Calculated properties

## gaseous Pt(MeCp)Me2(NH2)⁺, doublet, cation of: amidodimethyl(methylcyclopentadienyl)platinum
ωB97X-D3(BJ) results
Hirshfeld spin population on each methyl ligand: 0.01
Hirshfeld spin population on the amido ligand: 0.61